Simulation summary

crystal & case & method & remark & result \\
\hline
bare (0001) face of ruthenium & reaction PhNMe2 → C8H10N* + H* (by C-H scission; PhNMe2 = N,N-dimethylaniline), 1.01 nm² cell & r2SCAN+rVV10 & not checked against measurements & reaction energy before product desorption, relative to the separated reactants -3.85 eV \\
dissociation of adsorbed Al(CH3)Cl into adsorbed Al(CH3) and Cl on Mo(111) & - & RPBE//rev-vdW-DF2 & this method puts whole depositions too far uphill & ΔEr (each adsorbed species calculated separately) -0.13 eV \\
dissociation of adsorbed IrO(CH2CHCHCH2) into adsorbed Ir(CH2CHCHCH2) and O on Ir(211) & - & rev-vdW-DF2 & this method puts whole depositions too far uphill & ΔEr (each adsorbed species calculated separately) -0.63 eV \\
reaction Rh(CH2CHCHCH2)(Cp)* + H* → Rh(CH2CHCHCH2)* + CpH* on Rh(211) & - & rev-vdW-DF2 & this method puts whole depositions too far uphill & ΔEr (each adsorbed species calculated separately) -0.89 eV \\
hydroxylated (-111) surface of monoclinic ZrO2, with 4.5 bridging OH groups per nm² & reaction C4H12NOSi* + H2 → C4H13NOSi + H* at a full inhibitor layer of bis(dimethylamino)dimethylsilane (bound by SiMe2(NMe2)2 + H* → SiC4H12N* + C2H7N; 2.3 per nm²), 1.33 nm² cell & r2SCAN+rVV10 & this method missed its lab check on layers' densities and losses; other bonds change too & reaction energy including product desorption, relative to the separated reactants 2.78 eV; energy of desorption of the volatile product 1.31 eV \\
amorphous SiO2 with 4.1 OH/nm² & reaction [CH3O3S]* + HfCp(NMe2)3 → NMe2* + [CH3O3S]Hf(C5H5)(NMe2)2 (HfCp(NMe2)3 = (cyclopentadienyl)tris(dimethylamido)hafnium) at a full inhibitor layer of methanesulfonic acid (bound by MeSO3H + OH* → CH3SO3* + H2O; 3.4 per nm²), 1.45 nm² cell & ωB97M-V//r2SCAN+rVV10 & not checked against measurements; one patch of a glass that a learned potential made; the slab has a lower form & reaction energy before product desorption, relative to the separated reactants -1.64 eV; reaction energy including product desorption, relative to the separated reactants -0.59 eV \\
otherwise clean Si(001)-(2×1) surface & reaction H* + H* → H2(g) (recombinative desorption) at the two atoms of one dimer (Si-H and C-H), 2.36 nm² cell & HSE06-D3(BJ)//r2SCAN+rVV10 & not checked against measurements & reaction energy to the separated products 2.28 eV; energy of reaction to the adsorbed products (desorption not included) 2.21 eV; energy required to desorb the gaseous product 0.07 eV \\
reaction ScCp2Cl* → Sc(cyclo[CCHCHCHCH])CpCl* + H* on Al/Sc-terminated Al3Sc(111) & - & RPBE//rev-vdW-DF2 & this method puts whole depositions too far uphill & ΔEr (each adsorbed species calculated separately) -0.19 eV \\
decomposition of adsorbed CHNH to adsorbed CH and adsorbed NH on Co/Si-terminated CoSi(100) & - & RPBE//rev-vdW-DF2 & not checked against measurements & ΔEr (each adsorbed species calculated separately) 0.26 eV \\
amorphous HfO2 (6.7 F nm⁻²) & etch step *HfF4 + HCl(g) → *HfF4-Cl + H (on 1 O) (HCl splitting its H-Cl bond), at a site where one Hf atom starts bonded to O at 1.96, O at 2.03, O at 2.03, F at 2.16, F at 2.18, F at 2.25, F at 2.43 Å, 1.19 nm² cell & r2SCAN+rVV10 & not checked against measurements; one patch of a glass that a learned potential made; one site of one small amorphous model; other bonds change too; the product isn't quite the equation's; the surface is metastable, as it has a lower form & reaction energy relative to the separated reactants -1.24 eV \\
the reaction SiCl2F* → SiCl2* + F* on Si-terminated Mo5Si3(110) & - & rev-vdW-DF2 & not checked against measurements & ΔEr (each adsorbed species calculated separately) 0.01 eV \\
hydroxylated bixbyite In2O3(111) with 3.4 bridging OH/nm² & reaction O-H* + MoO2Cl2 → O-MoO2Cl* + HCl (first ligand exchange), 1.78 nm² cell & r2SCAN+rVV10 & not checked against measurements & E_rxn (separated products vs. separated reactants) -1.08 eV; reaction energy ΔE, separated reactants → separated products, at the most favorable site found -1.32 eV; energy of reaction from isolated reactants to adsorbed products, before any product desorbs -1.45 eV; energy required to desorb the gaseous product 0.37 eV \\
the reaction N(CH3)2* + N2H4* → HN(CH3)2* + NH2NH* on N/Ti-terminated TiN(100) & - & RPBE//rev-vdW-DF2 & not checked against measurements & ΔEr (each adsorbed species calculated separately) -0.25 eV \\
dissociation of adsorbed CCHCHCHO into adsorbed CCHCHCO and H on W(110) & - & rev-vdW-DF2 & not checked against measurements & ΔEr (each adsorbed species calculated separately) -0.66 eV \\
reaction H2O* + Cl* → HCl* + OH* on Mo/Si-terminated tetragonal MoSi2(110) & - & rev-vdW-DF2 & not checked against measurements & ΔEr (each adsorbed species calculated separately) 0.80 eV \\
the reaction MoO(NH3)* → MoO* + NH3* on Mo/N-terminated β-Mo2N(001) & - & optB88-vdW//rev-vdW-DF2 & this method puts whole depositions too far uphill; the program warned about an electronic state & ΔEr (each adsorbed species calculated separately) 0.19 eV \\